Calculated properties

MACE-MPA-0 (machine-learned potential) predicts that the Cu$_{8}$As(100) surface (I4/mmm) (slab thickness = 7.7 Å) has a specific surface energy of 1.36 J/m2.

PET-OMat-S+D3(BJ) (machine-learned potential) predicts that a neutral Sn-site vacancy (V$_\text{Sn}$) (next to 6 S) in HfSn$_{3}$S$_{6}$Se$_{2}$ (Pm) (vs. pure elements, 24 atoms/cell) has a defect formation enthalpy ΔH$_{f}$ of 3.53 eV.

r2SCAN+D3(BJ)-ATM predicts that Ta on the Ga site (Ta$_\text{Ga}$) in corundum-type gallium oxide (substituted fraction x = 1/16) (remark: doubtful: the moment doesn't fit the electron count, so bands are partly filled on this k-mesh) has a M$_{tot}$ per cell of 1.485 μB and a largest local magnetic moment (spin contribution) of 0.733 μB.

r2SCAN+rVV10 predicts that a neutral Zr-on-Sc antisite in ScZr2Fe (P4mm) (32-atom cell) has an average DOS within approximately ±0.4 eV of the Fermi level of 0.878 states/eV per atom.

WC predicts that the Ti$_{3}$Ge(100) surface (Cmcm) (slab thickness = 9.0 Å) has a work function φ of 3.30 eV.

r²SCAN predicts that the Nb$_{3}$Mo$_{2}$Ru(010) surface (Cmmm) (slab thickness = 20.2 Å) has a work function φ of 4.37 eV.

HSE gives the (001) surface of Sc3Se (Cmcm) (4.2 Å film) a calculated energy gap of 0.00 eV.

r²SCAN predicts that a neutral Sr vacancy in Sr2CaAg2Al7 (C2/m) (36-atom cell, from the pure elements) has a defect formation enthalpy ΔH$_{f}$ of 2.10 eV.

GGA-PBEsol predicts that a neutral Pt-site vacancy (V$_\text{Pt}$) (next to 4 Co, 4 Ni and 4 Pt) in CoPt$_{2}$Ni$_{2}$ (I4mm) (25 atoms per supercell) has an average outward displacement of the defect's nearest neighbors of -0.049 Å and a maximum host-atom displacement of 0.058 Å.

rev-vdW-DF2 predicts that a neutral S-site vacancy (V$_\text{S}$) (site 6 of 6) in Mg$_{3}$Cd$_{5}$S$_{6}$Se$_{2}$ (Cm) (vs. pure elements, 32 atoms/cell) (remark: doubtful: it includes the strain energy of another functional's geometry) has a defect formation enthalpy ΔH$_{f}$ of 3.30 eV.

r²SCAN gives Mo2RhNi (I4/mmm) a formation energy of -0.05 eV atom⁻¹.

EAM (force field) predicts that Ti3Co2Al3 (P-62m) (remark: doubtful: it relaxed to a cell whose proportions differ from the given one's by over 8%) has a softest optical mode frequency at q = 0 (negative if unstable) of 62.31 cm⁻¹.

GGA-PBEsol predicts that Ti$_{7}$CN$_{6}$ (C2/m) has an average DOS within approximately ±0.4 eV of the Fermi level of 0.386 states/eV per atom.

HSE gives the La$_{2}$FeAlO$_{6}$(100) surface (I4/m) (slab thickness = 5.4 Å) (remark: not the ground state; doubtful: the result may have an error that comes from the set-up or the analysis) a largest local magnetic moment (spin contribution) of 3.972 μB.

GGA-PBEsol gives Fr3CuAg2Sb2 (C2/m) an average electron effective mass of 0.29 mₑ.

r²SCAN gives Si substituting for Ga in In3GaNAs3 (P1) (1 in 4) a length of lattice vector a of 4.062 Å, a unit-cell edge length b of 6.957 Å, a c-axis length of 7.039 Å, an average distance from the dopant site to its nearest neighbor of 1.757 Å and a relative variation of the volume per atom of 0.184 %.